La6Rh2PtN [R3, rhombohedral]
functional: DFT (r2SCAN)
formation energy from the elements: -0.84 eV per atom

YCu4Ag [F-43m, cubic]
functional: DFT (r2SCAN)
real part of the relative permittivity at 633 nm: -3.4
imaginary permittivity ε″ at 633 nm: 21